Computed values

orthorhombic YHfGe₄ (yttrium hafnium germanide) (space group Amm2, no. 38) | r²SCAN | interband ε2 (3 eV) 16 | interband ε2 (5 eV) 12
cubic Au₄SnSb₃ (gold tin antimonide) (space group Pm3̄m, no. 221) | r²SCAN | unscreened plasma energy of free electrons 9.14 eV | lowest plasmon 9.79 eV | plasmonic quality −ε1/ε2 at 633 nm 1.1 | sunlight absorbed by an opaque piece 16 % | daylight through a 10 nm film 14 % | mean interband ε2 from 800 to 2500 nm 35
trigonal Mg₂K₂Ge₂O₇ (space group P3̄1m, no. 162) | HSE | calculated band gap 5.45 eV
monoclinic intermetallic Ti₃In (space group P2₁/m, no. 11) | r²SCAN | volume 18.3 Å³/atom
orthorhombic Ba₂Cu₃P₄ (barium copper phosphide) (space group Ibam, no. 72) | r²SCAN | shear modulus 43.2 GPa | Young's modulus 108 GPa | Poisson ratio 0.25 | density 5.47 g/cm³ | hydrostatic bulk modulus 73.4 GPa | universal anisotropy index 0.30
triclinic C₁₀H₈MnN₁₄ (space group P1̄, no. 2) | r2SCAN+rVV10 | shear modulus 5.8 GPa | Young's modulus 15.5 GPa | Poisson ratio 0.33 | density 1.73 g/cm³ | hydrostatic bulk modulus 14.2 GPa | universal anisotropy index 1.5
triclinic SrIn₂CrF₈ (strontium indium chromium fluoride) (space group P1̄, no. 2) | HSE | sizes of the largest moments within atomic spheres (Cr) 3.05 μB
tetragonal MgHgSn₂As₄ (magnesium mercury tin arsenide) (space group I4̄, no. 82) | r2SCAN+rVV10 | mean Bader charge (Mg) 1.59 e | mean Bader charge (Hg) 0.13 e | mean Bader charge (Sn) 0.84 e | mean Bader charge (As) -0.85 e
monoclinic Ca₂GaSi (calcium gallium silicide) (space group P2₁/m, no. 11) | r²SCAN (remark: metallic, and in good metals electrons carry most of the heat) | bulk over shear modulus 1.31 | longitudinal sound speed 5.78 km/s | transverse sound speed 3.56 km/s | mean sound speed 3.93 km/s | Debye temperature 400 K | minimum lattice thermal conductivity 0.84 W/(m K)
monoclinic Cd₂SbP₂I (space group C2/c, no. 15) | r2SCAN with spin–orbit coupling | valence spin splitting 0.00 meV | valence spin splitting coefficient α 0.00 eV Å | conduction spin splitting 0.00 meV | conduction spin splitting coefficient α 0.00 eV Å
monoclinic TiNb₅C₄ (titanium niobium carbide) (space group C2/m, no. 12) | r²SCAN | field gradient Vzz (Ti) 0.45 ×10²¹ V/m² | field gradient's asymmetry (Ti) 0.52 | quadrupole coupling size (Ti) 2.68 MHz | highest NQR line (Ti) 0.557 MHz
triclinic C₁₇H₁₂Cl₂N₂O₂S₂ (space group P1̄, no. 2) | r2SCAN+rVV10 | electrons per atom (filled shells, N 2p) 3.3 | band centre from the valence band top (filled shells, N 2p) -3.92 eV | electrons per atom (filled shells, S 3p) 3.9 | band centre from the valence band top (filled shells, S 3p) -2.80 eV | electrons per atom (filled shells, Cl 3p) 5.1 | band centre from the valence band top (filled shells, Cl 3p) -3.32 eV
orthorhombic BaTa₆O₁₆ (barium tantalum oxide) (space group Amm2, no. 38) | r2SCAN shifted to the HSE06 gap | refractive index at 589 nm (along a) 2.35 | refractive index at 589 nm (along b) 2.10 | refractive index at 589 nm (along c) 2.17
rhombohedral CaNbN₂ (calcium niobium nitride) (space group R3̄m, no. 166) | r²SCAN (remark: metallic, and in good metals electrons carry most of the heat) | bulk over shear modulus 1.40 | longitudinal sound speed 8.53 km/s | transverse sound speed 5.16 km/s | mean sound speed 5.71 km/s | Debye temperature 740 K | minimum lattice thermal conductivity 2.0 W/(m K)
trigonal Cs₃TlNi₂F₉ (cesium thallium nickel fluoride) (space group P3̄m1, no. 164) | r2SCAN+U shifted to the HSE06 gap | refractive index at long wavelengths 1.79 | electronic permittivity 3.21 | refractive index at 589 nm 1.82 | birefringence at long wavelengths 0.045 | birefringence at 589 nm 0.060 | onset of direct absorption at 1 per μm 1.34 eV
rhombohedral Cs₄K₃LiBr₈ (cesium potassium lithium bromide) (space group R3̄m, no. 166) | r2SCAN+rVV10 | energy above hull 68 meV/atom | cohesive energy 3.13 eV/atom | density 3.49 g/cm³
tetragonal Gd₅AgS₈ (gadolinium silver sulfide) (space group I4̄, no. 82) | r²SCAN | mean Bader charge (Ag) 0.50 e | mean Bader charge (Gd) 1.92 e | mean Bader charge (S) -1.26 e
triclinic Na₄MoO₅ (sodium molybdenum oxide) (space group P1̄, no. 2) | r²SCAN | bulk over shear modulus 1.43 | longitudinal sound speed 5.42 km/s | transverse sound speed 3.26 km/s | mean sound speed 3.61 km/s | Debye temperature 463 K | minimum lattice thermal conductivity 1.2 W/(m K)
monoclinic C₂₀O₂I₂F₈ (space group P2₁/c, no. 14) | r2SCAN+rVV10 | electrons per atom (filled shells, F 2p) 5.1 | band centre from the valence band top (filled shells, F 2p) -6.54 eV
tetragonal intermetallic SrCu₂Ga₂ (space group I4/mmm, no. 139) | r²SCAN | nearest neighbours (Cu–Ga) 2.50 Å | nearest neighbours (Sr–Cu) 3.26 Å
orthorhombic intermetallic Mg₄AuSn₂ (space group Cmmm, no. 65) | r²SCAN | resistivity times mean free path along worst axis 17.0 ×10⁻¹⁶ Ω m²
hexagonal SnMo₄GeC₂ (space group P6̄m2, no. 187) | r²SCAN | calculated band gap with spin-orbit coupling 0.00 eV
Co(BF4)F (space group C2/c) | r2SCAN+U | largest spin moment within a sphere 2.58 μB | best other order less best altermagnet -0.2 meV per magnetic atom
trigonal TlPbInBr₆ (thallium lead indium bromide) (space group P3̄1c, no. 163) | r2SCAN+rVV10 | nearest neighbours (In–Br) 2.70 Å | nearest neighbours (Pb–Br) 3.03 Å | nearest neighbours (Tl–Br) 3.26 Å
monoclinic AgMoS₂O₈ (space group C2/m, no. 12) | r2SCAN+U | field gradient Vzz (S) -2.91 ×10²¹ V/m² | field gradient's asymmetry (S) 0.26 | quadrupole coupling size (S) 4.88 MHz | highest NQR line (S) 2.47 MHz
monoclinic Rb₃Ba₂RuO₆ (rubidium barium ruthenium oxide) (space group C2/m, no. 12) | r2SCAN shifted to the HSE06 gap | refractive index at long wavelengths 2.01 | electronic permittivity 4.06 | refractive index at 589 nm 2.11 | birefringence at long wavelengths 0.061 | birefringence at 589 nm 0.076 | Abbe number 11
BaMgF6 (space group C2/m) | r²SCAN | mean Bader basin volume (Ba) 23.2 Å³ | mean Bader basin volume (Mg) 4.5 Å³ | mean Bader basin volume (F) 14.8 Å³
monoclinic intermetallic La₂NiSn₃ (space group Cm, no. 8), 119Sn Mössbauer spectroscopy | r²SCAN | mean isomer shift against CaSnO3 or SnO2 2.02 mm/s
orthorhombic intermetallic BaCu₂GaAl₂ (space group Cmcm, no. 63) | r²SCAN | bulk modulus 74 GPa
CaHgI4 (space group P2/m) | r2SCAN+rVV10 | hole density of states mass 1.8 m_e | effective density of valence states at 300 K 6.2e+19 per cm³ | distance to the next valence band 0.04 eV
WNi4Ir (space group F-43m) | r²SCAN | reflectance (450 nm) 65 % | reflectance (550 nm) 68 % | reflectance (633 nm) 68 % | reflectance (650 nm) 68 %
monoclinic Ca₃Cu₂Ge₄ (calcium copper germanide) (space group C2/m, no. 12) | r²SCAN | bulk modulus 66 GPa